InNaS2 (I-42d) by SCAN -> calculated band gap 2.47 eV [experiment: InNaS2 (R-3m): band gap = 2.3 eV]
dicalcium germanate (Ca2GeO4) (Pbam), on the lattice of Ca2SnO4 by DFT-PBEsol -> calculated band gap 2.29 eV
TiAu4Ag (C2/m) by DFT-r2SCAN -> calculated band gap 0.00 eV
Ti5Pt3 (P-4m2) by rev-vdW-DF2 -> calculated band gap 0.00 eV